{"formula": "H diffusion along the coincidence interface of Ru(0001) with N-terminated WC-type TaN(0001)", "case": "surface cell ratio 16:13, misorientation 13.9°, ε1 = 2.2% and ε2 = 2.2% in TaN", "xc": "DFT (r2SCAN)", "remark": "this method missed its lab check; an idealized interface", "energy of the substitutional H above the most stable state of H there [eV]": 0.04, "energy of the interstitial H above the most stable state of H there [eV]": 0.00}